Task: estimate the HSE06 result for Cl5 Cu1 Fr2 (P4/mmm, no. 123).
Answer: ΔH_f -1.22 eV per atom

Q: What does rev-vdW-DF2 give for AuS2I (C2221)?
A: The ΔH_f is -0.17 eV per atom.